Formula	Space group	Method	Result	experiment
KNO3	R3m	HSE06 hybrid DFT	calculated direct band gap 5.18 eV; mass per unit volume 2.08 g/cm3; ΔE vs. competing phases -133 meV atom⁻¹	KNO3 (niter, Pnma): density 2.09 g/cm³
KBaNbO4	Aem2	HSE06 hybrid DFT	calculated direct band gap 3.39 eV; mass per unit volume 5.02 g/cm3	-
TiO(SeO3)	P-1	HSE06 hybrid DFT	calculated direct band gap 3.99 eV	-
Na2TiMoO6	R3	r2SCAN meta-GGA	calculated direct band gap 2.51 eV	-
YVO4	I41/amd	HSE06 hybrid DFT	calculated direct band gap 4.49 eV; calculated energy gap including spin-orbit interaction 4.49 eV	band gap 3.5 eV
bismuth telluride bromide (BiTeBr)	Pnma	HSE06 hybrid DFT	calculated direct band gap 1.79 eV	BiTeBr (P3m1): smallest direct gap 0.5 eV (295 K, absorption edge)
Sb2TeI2O15	R3c	HSE06 hybrid DFT	calculated direct band gap 2.76 eV	-
Ge4Te3I2	Cm	HSE06 hybrid DFT	calculated direct band gap 1.28 eV	-